Pt3AuZn4(110) slab (space group No. 123), 8.1 Å film; HSE06; WF 4.70 eV